Calculated properties

Within PBE, tetragonal UTa4Si3 [I4/mcm] is found to have a net moment of 0.07 μB/atom. Within r²SCAN+rVV10, tetragonal HgPdCl4 [P-421m] is found to have a net moment of 0.00 μB/atom.